## Cu₂IrMg₃ (P3̄m1), (101̄0) face, 3.8 Å slab
TM results
remark: doubtful
average DOS within approximately ±0.2 eV of the Fermi level: 0.320 states/eV per atom

## In₃Hf₂Mg (Cmmm), (100) face, 8.3 Å slab
DFT-r2SCAN results
average DOS within approximately ±0.2 eV of the Fermi level: 0.568 states/eV per atom

## MgLaYAg (P4mm), (110) surface, 5.3 Å film
DFT-PBEsol results
average DOS within approximately ±0.2 eV of the Fermi level: 0.973 states/eV per atom

## InAgAuPd (I4̄m2)
r2SCAN+SOC results
average DOS within approximately ±0.2 eV of the Fermi level: 0.361 states/eV per atom
mean Fermi speed: 10.02 10⁵ m/s

## Ag₃Au₂Mg₂ (C2/m), (001) face, 12.9 Å slab
DFT-PBEsol results
average DOS within approximately ±0.2 eV of the Fermi level: 0.369 states/eV per atom

## PdY₂Se (R3̄m), (112̄0) face, 7.9 Å slab
DFT-PBEsol results
average DOS within approximately ±0.2 eV of the Fermi level: 0.413 states/eV per atom

## HfV2B6 (P6/mmm), (10-10) surface, 4.6 Å film
DFT-PBEsol results
average DOS within approximately ±0.2 eV of the Fermi level: 0.515 states/eV per atom

## V, (0001) film, about 11 Å thick, with Ti for the outermost V
BEEF-vdW results
average DOS within approximately ±0.2 eV of the Fermi level: 1.676 states/eV per atom

## Al₅Cu₂Ni₃ (Cmmm)
DFT-PBEsol results
average DOS within approximately ±0.2 eV of the Fermi level: 0.259 states/eV per atom

## ZnAu₄ (R3̄m)
DFT-HSE06 results
average DOS within approximately ±0.2 eV of the Fermi level: 0.210 states/eV per atom

## Ti3Se2 (I4/mmm), sheet, 2 layers
DFT-r2SCAN results
average DOS within approximately ±0.2 eV of the Fermi level: 0.418 states/eV per atom

## CaNiSi2 (P63/mmc), (11-20) surface, 3.8 Å film
DFT-HSE06 results
average DOS within approximately ±0.2 eV of the Fermi level: 0.388 states/eV per atom